DFT results

Task: estimate the hybrid DFT (HSE06) result for an O dangling bond (backed by one Si) with added H near the interface of SiO2 on Si(111) (model 2) (0.7 Å deep in a-SiO2, measured from interface 2) (remark: one site in one model; a lower structure may be missing; this method missed its lab check).
Answer: binding energy of H referenced to interstitial H (1.5 Å into the amorphous SiO2), Fermi energy at the VBM of Si, positive = bound 2.55 eV, H passivation (binding) energy vs. interstitial H at 1.5 Å depth in amorphous SiO2, E_F − E_V = E_g/2 in Si, positive if bound 2.80 eV and E_b,H (positive if bound) w.r.t. interstitial H 1.5 Å into amorphous SiO2 at E_F = E_C(Si) 2.78 eV

Task: estimate the r2SCAN ΔSCF on r2SCAN+rVV10 geometries result for an O atom (bonded to H and P; one of 2 alike) of intact adsorbed BuPO3H2 on bare Ru(0001) (coverage 0.63 per nm²) (remark: not checked against measurements).
Answer: core-level O 1s binding-energy shift (relative to O bonded to H and P in gaseous BuPO3H2, after adding the adsorbate-free surface's work function) -1.45 eV, initial-state part of the O 1s shift (relative to O bonded to H and P in gaseous BuPO3H2, after adding the adsorbate-free surface's work function) 1.23 eV and final-state (screening) part of the O 1s shift (relative to O bonded to H and P in gaseous BuPO3H2, after adding the adsorbate-free surface's work function) -2.68 eV

Task: estimate the DFT (r2SCAN) result for a nitrogen–titanium defect pair (NO–TiMg) in MgO [No. 225] (charge +1, C4v symmetry, local vibrational mode: the only one, mainly a stretch of Ti-N).
Answer: proportion of the vibrational mode's kinetic energy localised on the nitrogen of the defect 0.74, fraction of the mode's kinetic energy on a Ti atom 1.81 Å from the defect's N atom 0.14 and angle between ⟨100⟩ and the displacement of the defect N atom 0 deg

Q: What does HSE06 on r2SCAN+rVV10 geometries give for a HfSe2 monolayer on a polar CuBiP2Se6 monolayer (commensurate √3×√3/1×1 stack, 30° relative rotation, matching strain applied to the polar layer, its dipole moment directed away from HfSe2, which faces its copper-free side) (remark: not checked against measurements)?
A: The minus the ionization energy referenced to the upper vacuum level, at Γ of the folded supercell zone is -6.111 eV, the VBM weight on layer 1 from the bottom is 0.00 %, the VBM weight on layer 2 from the bottom is 100 %, the CBM relative to the vacuum level above, at M of the folded supercell Brillouin zone is -4.814 eV, the proportion of the conduction-band-edge state localised in layer 1 from the bottom is 1 % and the proportion of the conduction-band-edge state localised in layer 2 from the bottom is 99 %.

Task: estimate the HSE06 ΔSCF on r2SCAN geometries result for an In atom (neighbours O at 1.99, 2.04, 2.08 and 2.14 Å; nearest metal Ga at 3.19 Å; 2.4 Å from the defect) at an O vacancy (charge +2; the missing O was bonded to 2 In and 1 Ga; nearest metals Ga at 2.1 Å, In at 2.3 Å, In at 2.4 Å, In at 3.4 Å and In at 3.6 Å) in amorphous In-Ga oxide (In:Ga = 2:1) (remark: not checked against measurements; a learned potential made the glass; without the cell's charged background, about 0.2 eV higher per unit of positive charge).
Answer: In 3d chemical shift in binding energy, referenced to the average of all In sites in the defect-free film 0.22 eV

Q: What does HSE06-D3(BJ)//r2SCAN+rVV10 give for the etch step *HfBr + HBr(g) → *HfBr-Br + H (on 1 O), where Br is shared with Hf (HBr splitting its H-Br bond; once the site has reacted with 1 HBr) on pristine monoclinic HfO2(001) (1.06 nm² surface cell) (remark: not checked against measurements; the surface is metastable, as it has a lower form)?
A: The ΔE_ads before reaction (negative if bound) is -0.57 eV and the ΔE from the separated reactants to the product is -1.33 eV.

Task: estimate the transition-state theory on RPBE with r2SCAN+rVV10's prefactor result for a single Zr adatom on bare CoSi2(111), ending in a Si-Co-Si trilayer (remark: the same calculation in r2SCAN+rVV10 missed its lab check on barriers).
Answer: rate constant k_hop(25 °C) per path, easiest direction 2.4e-14 s⁻¹, rate constant k_hop(100 °C) per path, easiest direction 4.7e-09 s⁻¹, rate constant k_hop(250 °C) per path, easiest direction 0.0050 s⁻¹ and rate constant k_hop(400 °C) per path, easiest direction 11 s⁻¹

Q: What does HSE06 ΔSCF on r2SCAN+rVV10 geometries give for an N atom (in C4H13N2OTi; bonded to 2 C and Ti; one of 2 alike) of the adsorbed product of the step O-Ti(NMe2)3* + OH → O-Ti(NMe2)2(OH)* + NMe2 (earlier: Ti(NMe2)4 binds at O-H and loses NMe2 as HNMe2) on hydroxylated anatase TiO2(001) surface (4.7 terminal OH/nm²) (0.78 nm⁻² coverage) (remark: not checked against measurements; the real surface's full reconstruction is left out; the product may have lower forms)?
A: The N 1s binding energy shift relative to N bonded to 2 C and Ti in gas-phase TDMAT is 0.00 eV.

Task: estimate the r2SCAN+rVV10 result for magnesium- and tantalum-codoped wurtzite GaN, with 8.33% and 4.17% of cation sites occupied, respectively (cell relaxed to zero stress, single Ga42Mg4Ta2N48 SQS, lowest-energy polarization inversion path found with no imposed uniformity, 48 f.u.) (remark: not checked against measurements).
Answer: polarization reversal barrier 111.0 meV per formula unit

Q: What does DFT (r2SCAN) give for an In atom (bonded to 5 O; 2.72 Å from the defect) at interstitial H (charge -1; as a hydroxyl; nearest metals In at 2.6 Å, In at 2.7 Å, In at 2.7 Å, In at 2.8 Å and In at 2.9 Å) in amorphous-phase In2O3 (remark: such values missed their lab check, which had only other elements; a learned potential made the glass; it may ionize in a larger cell; metals trap two of the electrons, and in HSE06 such forms are almost never as stable as charge +1; includes a lasting rearrangement of the glass)?
A: The ¹¹⁵In quadrupole coupling C_Q (eQV_zz/h) is -194 MHz and the asymmetry η_Q of the quadrupole coupling tensor is 0.29.

Q: What does r2SCAN+rVV10 give for the band of the C-H stretch of CH3 bonded to two Mo and Pt (the highest in wavenumber of 3 such; one mode per cell) at the reacting site after the step Pt(MeCp)Me3 → Pt(MeCp)Me2* + Me* on clean Mo(110) (cell area 1.1 nm²) (remark: such values missed their lab check in r2SCAN+rVV10; other bonds also changed, which the equation doesn't show; the product may have lower forms)?
A: The vibrational frequency in the harmonic approximation is 3045 cm⁻¹, the 0→1 transition wavenumber (Morse oscillator estimate) is 2911 cm⁻¹ and the harmonic frequency with H replaced by D is 2245 cm⁻¹.

Task: estimate the DD-PBE0 on HSE06 geometries result for Ga on As's site next to Ga on As's site in zinc-blende GaAs [F-43m] (charge 0, spin 1, about Cs symmetry, nucleus: As with 4 Ga at 2.45 to 2.48 Å, 3.92 Å from the atom with the most spin, mean of 2 alike) (remark: the ground state is unsure).
Answer: quadrupole coupling constant e²qQ/h of ⁷⁵As 9.83 MHz and net spin within the atom's Voronoi cell 0.038 electrons

Task: estimate the one-shot HSE06 on r2SCAN+rVV10 orbitals and geometries result for a slab model of the monoclinic HfO2 (001) surface (P21/c, free-standing, 6 cation layers) (2 × 1 lateral supercell, no passivation, Al_Hf ×1 and F_O ×1 per 53 Å² cell, dopants in the second cation plane) (remark: not checked against measurements; the k-mesh can miss a band edge).
Answer: ionization energy (IE) on the side nearer the dopant atoms 8.19 eV, ionisation energy of the far face 8.17 eV, electron affinity χ on the dopant side 2.80 eV, depth of the conduction band minimum below the vacuum level of the far face 2.78 eV and calculated electronic band gap (counting any surface states) 5.4 eV

Q: What does DD-PBE0 give for an O vacancy in amorphous In-Sn-Zn oxide (In:Sn:Zn = 1:1:1) (mean over sites) (remark: a learned potential made the glass; not checked against measurements)?
A: The lowest one-hop vacancy diffusion barrier, q = +2 is 0.60 eV.

Q: What does harmonic transition-state theory on rev-vdW-DF2 give for the reaction Ni(Cp)* → Ni(cyclo[CCHCHCHCH])* + H* on Al-terminated NiAl(100) (remark: this method missed its lab check on barriers)?
A: The 200 °C forward rate constant, log10(k/s⁻¹) is -0.9, the 300 °C forward rate constant, log10(k/s⁻¹) is 1.4, the 400 °C forward rate constant, log10(k/s⁻¹) is 3.1 and the log10(k_rev/s⁻¹) at 300 °C, per site at unit coverages is 1.6.

Task: estimate the DFT (r2SCAN) result for fcc Cu Σ9 (114)[1-10] symmetrical tilt grain boundary with Si impurity (Cu substitutional site, 3.0 Å off the boundary plane, 1 solute/1.08 nm²) (remark: this method missed its lab check).
Answer: segregation energy from substitutional solution in bulk copper (negative when the solute is bound) -0.05 eV